* Cd$_{3}$ZnSe$_{2}$Te$_{2}$ (Pmm2, orthorhombic), Cd$_\text{Zn}^{0}$ center, 32 atoms per supercell: HSE06 hybrid DFT average outward movement of the atoms coordinating the defect site 0.140 Å, largest displacement of a host atom 0.157 Å
* Hf$_{2}$Zr$_{2}$Co$_{2}$In$_{5}$ (P2/m, monoclinic), Co$_\text{In}^{0}$ center (next to 1 Co, 4 Hf, 5 In and 2 Zr), 33 atoms per supercell: r2SCAN meta-GGA (remark: doubtful) average outward movement of the atoms coordinating the defect site -0.072 Å, largest displacement of a host atom 0.139 Å
* RhPd$_{3}$Te$_{6}$ (R3, rhombohedral), V$_\text{Te}^{0}$ center (site 1 of 2), 30 atoms per supercell: DFT (PBEsol) average outward movement of the atoms coordinating the defect site 0.056 Å, largest displacement of a host atom 0.175 Å
* ZrAuGaSn (Pmmm), neutral Au-on-Zr antisite, 32-atom cell: r2SCAN meta-GGA average outward movement of the atoms coordinating the defect site -0.064 Å, largest displacement of a host atom 0.220 Å
* Ba$_{3}$Ta$_{2}$TiO$_{9}$ (P$\bar{3}$m1, trigonal), Ti$_\text{Ta}^{0}$ center, 45 atoms per supercell: r2SCAN meta-GGA average outward movement of the atoms coordinating the defect site 0.022 Å, largest displacement of a host atom 0.047 Å
* InGa$_{4}$PSb$_{4}$ (R3m, rhombohedral), P$_\text{Sb}^{0}$ center (site 3 of 4), 30 atoms per supercell: r2SCAN meta-GGA average outward movement of the atoms coordinating the defect site -0.205 Å, largest displacement of a host atom 0.220 Å
* hexagonal LaH3O3 (P63/m), neutral O vacancy, 28-atom cell: r2SCAN meta-GGA average outward movement of the atoms coordinating the defect site -0.991 Å, largest displacement of a host atom 0.991 Å
* Pd3Au12In (P4/mmm), neutral In-on-Pd antisite (site 1 of 2), 32-atom cell: r2SCAN meta-GGA average outward movement of the atoms coordinating the defect site 0.025 Å, largest displacement of a host atom 0.042 Å
* VRuCoGa (P4mm, tetragonal), Vac$_\text{Ru}^{0}$ center, 32 atoms per supercell: r2SCAN meta-GGA (remark: doubtful: the result may have an error that comes from the set-up or the analysis) average outward movement of the atoms coordinating the defect site -0.045 Å
* Co4PtNi (P6/mmm), neutral Pt vacancy, 36-atom cell: r2SCAN meta-GGA (remark: doubtful: a reported test of magnetic order or of stability may not show what is said of it) average outward movement of the atoms coordinating the defect site -0.087 Å, largest displacement of a host atom 0.481 Å
* MoCo$_{6}$Al (P$\bar{6}$m2, hexagonal), Mo$_\text{Co}^{0}$ center (site 2 of 2), 24 atoms per supercell: DFT (PBEsol) average outward movement of the atoms coordinating the defect site 0.045 Å, largest displacement of a host atom 0.137 Å
* H6CdI2C2N2O2 (P-1), neutral I vacancy, 30-atom cell: HSE06+D3 average outward movement of the atoms coordinating the defect site -0.104 Å, largest displacement of a host atom 0.846 Å